DFT results

Q: What does r²SCAN+rVV10 give for the band of the symmetric Mo-C stretch of CH3 bonded to three Mo (one mode per cell) at the reacting site before the step Me* + H* → CH4 (earlier: CH4 dissociates at a bond to H) on clean Mo(110) (simulation cell of 1.1 nm²) (remark: not checked against measurements)?
A: The IR intensity per cell with the field normal to the surface is 0.1 km/mol.

Q: What does rev-vdW-DF2 give for the band of the bend of OH bonded to Si (the lower in wavenumber of 2 such; one mode per cell) at the reacting site after the step Zn-O-H* + Hf(NMe2)4 → Zn-O-Hf(NMe2)3* + HNMe2 (earlier: ZnMe2 binds at O-H and loses Me as CH4, then H2O replaces the grafted group's Me with OH, releasing CH4) on (101)-oriented alpha-cristobalite SiO2 with 4.9 Q3 Si-OH surface sites per nm² (simulation cell of 1.6 nm²) (remark: not checked against measurements; the product may have lower forms)?
A: The IR intensity per cell with the field normal to the surface is 7.5 km/mol.

Q: What does PBEsol give for the band of the Si-N stretch of NH2 bonded to Hf and Si (4 modes per cell) at the reacting site after the step N-H* + HfCl4 → N-HfCl3* + HCl on β-Si3N4(0001) covered with NH2 (6.0 nm⁻²) and NH (6.0 nm⁻²) (simulation cell of 1.5 nm²) (remark: not checked against measurements; the product may have lower forms)?
A: The IR intensity per cell with the field normal to the surface is 150 km/mol.

Task: estimate the PBEsol result for the band of the antisymmetric Ga-O stretch of OH bonded to Ga and W (mixed with the skeletal bend at W bonded to four F and three O; symmetric W-O stretch of OH bonded to Ga and W; one mode per cell) at the reacting site after the step O-WF5* + H2O → O-WF4(OH)* + HF (earlier: WF6 binds at O-H and loses F as HF) on a-InGaZnO4 surface at a coverage of 6.9 OH/nm² (simulation cell of 1.2 nm²) (remark: not checked against measurements; one small patch, and a learned potential made the glass; the product may have lower forms; rough, from few k-points).
Answer: IR intensity per cell summed over both in-plane directions 58 km/mol

Task: estimate the r²SCAN+rVV10 result for the band of the skeletal bend at CH bonded to two C and Ir (mixed with the bend of CH bonded to two C and Ir; skeletal bend at Ir bonded to two C and 9 Ir; the highest in wavenumber of 4 such; 2 modes per cell) at the reacting site after the step RuCp2 → Ru(C5H5)* + C5H5* on clean Ir(111) (simulation cell of 1.0 nm²) (remark: not checked against measurements; the product may have lower forms).
Answer: IR intensity per cell with the field normal to the surface 0.0 km/mol

Task: estimate the PBEsol result for the band of the Al-O stretch of O bonded to Al and Hf (mixed with the Hf-O stretch of O bonded to Al and Hf; one mode per cell) at the reacting site after the step O-H* + Hf(NMe2)4 → O-Hf(NMe2)3* + HNMe2 on AlN(10-10), with one OH on each top Al and one H on each top N (0.9 nm² cell) (remark: not checked against measurements; the product may have lower forms; rough, from few k-points).
Answer: IR intensity per cell summed over both in-plane directions 150 km/mol

Task: estimate the PBEsol result for the band of the bend of CH bonded to two C and Ru (mixed with the bend of CH bonded to two C; skeletal bend at CH bonded to two C and Ru; the 5th highest in wavenumber of 6 such; 2 modes per cell) at the reacting site before the step C5H5* + H* → CpH (earlier: CpH dissociates at a bond to H) on bare Ru(0001) (1.0 nm² cell) (remark: not checked against measurements).
Answer: IR intensity per cell with the field normal to the surface 8.8 km/mol

Q: What does rev-vdW-DF2 give for the band of the bend of SiH bonded to three Si (2 modes per cell) at the reacting site before the step Si-H* + SiPh(OMe)3 → Si-SiPh(OMe)2* + MeOH on H/Si(100)-(2×1) at 1 ML coverage (one H on each dimerized Si) (simulation cell of 1.2 nm²) (remark: not checked against measurements)?
A: The IR intensity per cell with the field normal to the surface is 0.2 km/mol.

Q: What does PBEsol give for the band of the Ge-Si stretch of SiH bonded to two Cl and Ge (one mode per cell) at the reacting site after the step SiH2Cl2(g) → SiHCl2* + H* (at the two atoms of one dimer (bare Ge and bare Ge)) on (2×1) reconstruction of clean Ge(001) (simulation cell of 2.6 nm²) (remark: not checked against measurements; the product may have lower forms)?
A: The IR intensity per cell with the field normal to the surface is 0.1 km/mol.

Q: What does PBEsol give for the band of the O-H stretch of weakly hydrogen-bonded OH bonded to two Al (the lower in wavenumber of 2 such; one mode per cell) at the reacting site before the step O-SiMe3* + TiCl4 → O-TiCl3* + SiMe3Cl (earlier: SiMe3(NMe2) binds at O-H and loses NMe2 as HNMe2) on hydroxylated (0001) surface of α-Al2O3 at a bridging OH coverage of 15.3 nm⁻² (simulation cell of 1.4 nm²) (remark: not checked against measurements; rough, from few k-points)?
A: The IR intensity per cell summed over both in-plane directions is 47 km/mol.

Task: estimate the rev-vdW-DF2 result for the band of the Ga-N stretch of N bonded to two C and Ga (mixed with the motion of the slab's own bonds; skeletal bend at N bonded to two C and Ga; the lower in wavenumber of 2 such; one mode per cell) at the reacting site after the step SiMe3(NMe2) → SiMe3* + NMe2* on bare GaAs(110) surface (simulation cell of 1.4 nm²) (remark: not checked against measurements; the product may have lower forms).
Answer: IR intensity per cell with the field normal to the surface 0.0 km/mol

Task: estimate the rev-vdW-DF2 result for the band of the antisymmetric deformation of CH3 bonded to S (2 modes per cell) at the reacting site after the step OH* + MeSO3H → O3SMe* + H2O on hydroxylated m-HfO2(-111) with 2.3 terminal and 2.3 bridging OH groups per nm² (simulation cell of 1.3 nm²) (remark: not checked against measurements; the product may have lower forms).
Answer: IR intensity per cell with the field normal to the surface 1.7 km/mol

Q: What does rev-vdW-DF2 give for the band of the Hf-O stretch of O bonded to Hf and Zr (one mode per cell) at the reacting site before the step O-HfCl3* + H2O → O-HfCl2(OH)* + HCl (earlier: HfCl4 binds at O-H and loses Cl as HCl) on hydroxyl-covered monoclinic ZrO2(-111) with 4.5 bridged OH groups per nm² (simulation cell of 1.3 nm²) (remark: not checked against measurements)?
A: The IR intensity per cell with the field normal to the surface is 16 km/mol.